Computed values

Compound; Space group; Method; Remark; Atomic volume [Å³/atom]
Zr2CoNiPd2Ge3; Amm2; HSE; -; 15.4
NbMo3W2CN5; Pm; PET-MAD-S 1.6 (machine-learned potential); -; 10.3
TiSiC2; Pmc21; PET-MAD-S 1.6 (machine-learned potential); -; 11.3
B2PN; Amm2; rev-vdW-DF2; -; 12.2
La4Ti2N4TeS3; Amm2; GGA-PBEsol; -; 18.1
SrSbAsO6; P312; MACE-MPA-0 (machine-learned potential); -; 14.0
NaRuBi2O6; P21/c; SevenNet-l3i5 (machine-learned potential); not the ground state; 14.1
MgHf2Ir3; P4/mmm; GGA-PBEsol; -; 16.4
W4Mn5Cr3Ge2Si2; Fmm2; r²SCAN; -; 12.5
CaPdPtGe2; I-4m2; r²SCAN; -; 18.8
Rh2NiZn3; P4/mmm; GGA-PBEsol; -; 12.6
Mg2AgPd3Zn2; Fmmm; r²SCAN; doubtful: it relaxed to a cell whose proportions differ from the given one's by over 8%; 15.1
Ba2Sc2CuAgSe6; Pm; PET-OMat-S+D3(BJ) (machine-learned potential); -; 24.8
Mo6NiRh; Pm-3; r²SCAN; -; 14.9
BaYNO; Pca21; SevenNet-0+D3(BJ) (machine-learned potential); -; 21.3
GeCr2VSeS5; P1; MACE-MPA-0 (machine-learned potential); -; 18.4
TiIrZnGa; F-43m; MACE-MPA-0 (machine-learned potential); -; 14.7
Cu2HgSiTeS3; Cm; HSE; -; 21.5
CrIn2Se2S2; Imma; r²SCAN; -; 23.6
Ti2SnPtSe8; C2/m; rVV10; -; 23.6
Ti3Rh3Pt3Cu2Pd; P-1; PET-OMat-S (machine-learned potential); -; 14.4
Be2Zr; Cmmm; PET-OMAD-S (machine-learned potential); -; 13.4
Hf3TiBr10I2; Cm; rVV10; doubtful; 31.4
AcLaTl2Te3Se; Pm; GGA-PBEsol; -; 36.0
MgY2Zn4; C2/m; HSE; -; 20.4
Cd4HgS4Te; Imm2; r²SCAN; -; 27.3
Ta3NbRu2; Amm2; MACE-MPA-0 (machine-learned potential); -; 16.6
Cu4Sn; P4/nbm; HSE; -; 15.1
Mn2FeCo5Ni12; Pm; r²SCAN; -; 11.0
Pd8Cu; I4/mmm; r²SCAN; -; 14.6
Co3Ag2Cu2; R3m; MACE-MPA-0 (machine-learned potential); -; 13.4
Sn2Zr3Se8; C2/m; HSE; -; 28.7